1. YAgTe₂O₈ in I-4: r²SCAN electron density-of-states effective mass 0.39 m₀, effective conduction band density of states (300 K) 6e+18 cm⁻³, E_CB2 − E_CB1 2.20 eV, effective mass of holes 4.7 m₀, density of states effective mass of holes 11 m₀, effective density of states in the valence band at 300 K 8.6e+20 cm⁻³
2. LiPm₂OsO₆ in P2₁/c: r²SCAN electron density-of-states effective mass 3.9 m₀, effective conduction band density of states (300 K) 1.9e+20 cm⁻³, energy of the next same-spin conduction band above the lowest conduction band 0.08 eV, effective mass of holes 3.0 m₀, density of states effective mass of holes 3.2 m₀, effective density of states in the valence band at 300 K 1.4e+20 cm⁻³
3. GaV₂O₅ in C2/c: r2SCAN+U electron density-of-states effective mass 2.3 m₀, effective conduction band density of states (300 K) 8.6e+19 cm⁻³, energy of the next same-spin conduction band above the lowest conduction band 0.23 eV, effective mass of holes 3.0 m₀, density of states effective mass of holes 5.3 m₀, effective density of states in the valence band at 300 K 3.1e+20 cm⁻³
4. CdZrBr₆ in P-31c: r2SCAN+rVV10 electron density-of-states effective mass 6.9 m₀, effective conduction band density of states (300 K) 4.5e+20 cm⁻³, E_CB2 − E_CB1 0.00 eV, effective mass of holes 3.4 m₀, density of states effective mass of holes 12 m₀, effective density of states in the valence band at 300 K 1e+21 cm⁻³
5. Sr₃HgBr₈ in R-3m: r2SCAN+rVV10 electron density-of-states effective mass 0.45 m₀, effective conduction band density of states (300 K) 7.5e+18 cm⁻³, E_CB2 − E_CB1 3.04 eV, effective mass of holes 2.3 m₀, density of states effective mass of holes 10 m₀, effective density of states in the valence band at 300 K 7.9e+20 cm⁻³
6. TlAgGa2Cl8 in R-3: r2SCAN+rVV10 electron density-of-states effective mass 1.5 m₀, effective conduction band density of states (300 K) 4.8e+19 cm⁻³, E_CB2 − E_CB1 0.69 eV, effective mass of holes 8.5 m₀, density of states effective mass of holes 12 m₀, effective density of states in the valence band at 300 K 9.8e+20 cm⁻³
7. Na₂MoS₄ in P2₁/m: r2SCAN+rVV10 electron density-of-states effective mass 1.0 m₀, effective conduction band density of states (300 K) 2.5e+19 cm⁻³, E_CB2 − E_CB1 0.46 eV, effective mass of holes 1.5 m₀, density of states effective mass of holes 2.5 m₀, effective density of states in the valence band at 300 K 9.6e+19 cm⁻³
8. RbAg₂Br₃ in Cmcm: r2SCAN+rVV10 electron density-of-states effective mass 0.35 m₀, effective conduction band density of states (300 K) 5.3e+18 cm⁻³, E_CB2 − E_CB1 1.61 eV, effective mass of holes 1.5 m₀, density of states effective mass of holes 2.0 m₀, effective density of states in the valence band at 300 K 7.1e+19 cm⁻³
9. Sr₆PuO₈ in Fm-3m: r²SCAN electron density-of-states effective mass 8.4 m₀, effective conduction band density of states (300 K) 6.1e+20 cm⁻³, energy of the next same-spin conduction band above the lowest conduction band 0.00 eV, density of states effective mass of holes 18 m₀, effective density of states in the valence band at 300 K 1.9e+21 cm⁻³, spacing between the uppermost valence band and the next one of like spin 0.33 eV
10. Na₄NiSeO₆ in C2: r2SCAN+U electron density-of-states effective mass 0.51 m₀, effective conduction band density of states (300 K) 9.2e+18 cm⁻³, energy of the next same-spin conduction band above the lowest conduction band 1.06 eV, effective mass of holes 17 m₀, density of states effective mass of holes 18 m₀, effective density of states in the valence band at 300 K 1.9e+21 cm⁻³
11. YScO₃ in P6₃/mmc: r²SCAN electron density-of-states effective mass 4.1 m₀, effective conduction band density of states (300 K) 2.1e+20 cm⁻³, E_CB2 − E_CB1 0.00 eV, effective mass of holes 1.5 m₀, density of states effective mass of holes 2.6 m₀, effective density of states in the valence band at 300 K 1e+20 cm⁻³
12. Sr₂GaWO₆ in P2₁/c: r2SCAN+U electron density-of-states effective mass 2.9 m₀, effective conduction band density of states (300 K) 1.2e+20 cm⁻³, energy of the next same-spin conduction band above the lowest conduction band 0.00 eV, energy of the opposite-spin conduction band minimum above the CBM 0.49 eV, effective mass of holes 6.0 m₀, density of states effective mass of holes 5.1 m₀
13. SbH₃SO₄F₆ in P-1: r2SCAN+rVV10 electron density-of-states effective mass 1.0 m₀, effective conduction band density of states (300 K) 2.6e+19 cm⁻³, E_CB2 − E_CB1 0.53 eV, density of states effective mass of holes 27 m₀, effective density of states in the valence band at 300 K 3.6e+21 cm⁻³, energy separation between the two highest valence bands 0.00 eV
14. Sm(SeO₃)Cl in Pnma: r²SCAN electron density-of-states effective mass 15 m₀, effective conduction band density of states (300 K) 1.4e+21 cm⁻³, E_CB2 − E_CB1 0.00 eV, effective mass of holes 5.7 m₀, density of states effective mass of holes 8.7 m₀, effective density of states in the valence band at 300 K 6.4e+20 cm⁻³
15. RaGaAlO₄ in P321: r²SCAN electron density-of-states effective mass 0.38 m₀, effective conduction band density of states (300 K) 5.9e+18 cm⁻³, E_CB2 − E_CB1 1.82 eV, effective mass of holes 7.9 m₀, density of states effective mass of holes 18 m₀, effective density of states in the valence band at 300 K 1.9e+21 cm⁻³
16. Tl4Ta2S11 in P-1: r2SCAN+rVV10 electron density-of-states effective mass 5.8 m₀, effective conduction band density of states (300 K) 3.5e+20 cm⁻³, E_CB2 − E_CB1 0.01 eV, effective mass of holes 1.8 m₀, density of states effective mass of holes 3.0 m₀, effective density of states in the valence band at 300 K 1.3e+20 cm⁻³
17. RbPuSnI6 in P312: r2SCAN+rVV10 electron density-of-states effective mass 17 m₀, effective conduction band density of states (300 K) 1.7e+21 cm⁻³, energy of the next same-spin conduction band above the lowest conduction band 0.00 eV, energy of the opposite-spin conduction band minimum above the CBM 1.69 eV, density of states effective mass of holes 17 m₀, effective density of states in the valence band at 300 K 1.8e+21 cm⁻³
18. K₃Ce₂PuSe₆ in C2/m: r2SCAN+rVV10 electron density-of-states effective mass 14 m₀, effective conduction band density of states (300 K) 1.4e+21 cm⁻³, energy of the next same-spin conduction band above the lowest conduction band 0.03 eV, energy of the opposite-spin conduction band minimum above the CBM 0.79 eV, density of states effective mass of holes 16 m₀, effective density of states in the valence band at 300 K 1.5e+21 cm⁻³
19. KAgPdF₆ in P312: r²SCAN electron density-of-states effective mass 13 m₀, effective conduction band density of states (300 K) 1.2e+21 cm⁻³, E_CB2 − E_CB1 0.05 eV, density of states effective mass of holes 47 m₀, effective density of states in the valence band at 300 K 8.1e+21 cm⁻³, energy separation between the two highest valence bands 0.00 eV
20. Ba5Mo2O10 in Cc: r2SCAN+U electron density-of-states effective mass 6.9 m₀, effective conduction band density of states (300 K) 4.6e+20 cm⁻³, energy of the next same-spin conduction band above the lowest conduction band 0.00 eV, effective mass of holes 20 m₀, density of states effective mass of holes 9.6 m₀, effective density of states in the valence band at 300 K 7.5e+20 cm⁻³
21. C₁₃H₁₁ClF₃NO₂ in P-1: r2SCAN+rVV10 electron density-of-states effective mass 10 m₀, effective conduction band density of states (300 K) 8e+20 cm⁻³, E_CB2 − E_CB1 0.08 eV, effective mass of holes 10 m₀, density of states effective mass of holes 9.6 m₀, effective density of states in the valence band at 300 K 7.5e+20 cm⁻³
22. NbOF3 in P-421m: r2SCAN+rVV10 electron density-of-states effective mass 3.2 m₀, effective conduction band density of states (300 K) 1.4e+20 cm⁻³, E_CB2 − E_CB1 0.00 eV, effective mass of holes 3.3 m₀, density of states effective mass of holes 18 m₀, effective density of states in the valence band at 300 K 1.9e+21 cm⁻³
23. SrCaMnTiO₆ in P2₁: r2SCAN+U electron density-of-states effective mass 1.4 m₀, effective conduction band density of states (300 K) 4.3e+19 cm⁻³, energy of the next same-spin conduction band above the lowest conduction band 0.03 eV, effective mass of holes 2.9 m₀, density of states effective mass of holes 6.1 m₀, effective density of states in the valence band at 300 K 3.8e+20 cm⁻³
24. K3LaPr2Te6 in C2/m: r2SCAN+rVV10 electron density-of-states effective mass 1.3 m₀, effective conduction band density of states (300 K) 3.8e+19 cm⁻³, E_CB2 − E_CB1 0.25 eV, effective mass of holes 0.64 m₀, density of states effective mass of holes 1.2 m₀, effective density of states in the valence band at 300 K 3.1e+19 cm⁻³
25. Y₂ReO₅ in I4/m: r²SCAN electron density-of-states effective mass 3.4 m₀, effective conduction band density of states (300 K) 1.6e+20 cm⁻³, E_CB2 − E_CB1 0.01 eV, effective mass of holes 3.4 m₀, density of states effective mass of holes 15 m₀, effective density of states in the valence band at 300 K 1.4e+21 cm⁻³
26. CdPaF6 in Fm-3m: r²SCAN electron density-of-states effective mass 1.4 m₀, effective conduction band density of states (300 K) 4.1e+19 cm⁻³, energy of the next same-spin conduction band above the lowest conduction band 0.46 eV, energy of the opposite-spin conduction band minimum above the CBM 0.05 eV, density of states effective mass of holes 32 m₀, effective density of states in the valence band at 300 K 4.6e+21 cm⁻³
27. LaPtO₃ in C2/m: r²SCAN electron density-of-states effective mass 1.2 m₀, effective conduction band density of states (300 K) 3.4e+19 cm⁻³, E_CB2 − E_CB1 1.04 eV, effective mass of holes 1.8 m₀, density of states effective mass of holes 1.8 m₀, effective density of states in the valence band at 300 K 6.2e+19 cm⁻³
28. LiAgPdCl₆ in P4₂nm: r²SCAN electron density-of-states effective mass 1.7 m₀, effective conduction band density of states (300 K) 5.4e+19 cm⁻³, E_CB2 − E_CB1 0.00 eV, effective mass of holes 3.1 m₀, density of states effective mass of holes 10 m₀, effective density of states in the valence band at 300 K 8.3e+20 cm⁻³
29. LaAgP₂Se₆ in P-31c: r2SCAN+rVV10 electron density-of-states effective mass 3.3 m₀, effective conduction band density of states (300 K) 1.5e+20 cm⁻³, E_CB2 − E_CB1 0.00 eV, effective mass of holes 2.6 m₀, density of states effective mass of holes 6.6 m₀, effective density of states in the valence band at 300 K 4.3e+20 cm⁻³
30. Cs₅PTe in P4/mmm: r2SCAN+rVV10 electron density-of-states effective mass 0.37 m₀, effective conduction band density of states (300 K) 5.6e+18 cm⁻³, E_CB2 − E_CB1 0.80 eV, effective mass of holes 0.98 m₀, density of states effective mass of holes 1.2 m₀, effective density of states in the valence band at 300 K 3.2e+19 cm⁻³
31. phosgenite-type Pb₂(CO₃)Br₂: r²SCAN electron density-of-states effective mass 0.53 m₀, effective conduction band density of states (300 K) 9.7e+18 cm⁻³, E_CB2 − E_CB1 0.36 eV, effective mass of holes 1.0 m₀, density of states effective mass of holes 1.8 m₀, effective density of states in the valence band at 300 K 6e+19 cm⁻³
32. Cs₄Hg₃Cl₁₀ in I4/mmm: r2SCAN+rVV10 electron density-of-states effective mass 0.44 m₀, effective conduction band density of states (300 K) 7.2e+18 cm⁻³, E_CB2 − E_CB1 1.01 eV, effective mass of holes 0.73 m₀, density of states effective mass of holes 1.1 m₀, effective density of states in the valence band at 300 K 3e+19 cm⁻³